Computed values

We ran AM05 on Ca4Bi2O [I4/mmm] (+4.5% biaxial (100) strain at constant perpendicular cell length) and found that its theoretical direct band gap is 0.691 eV.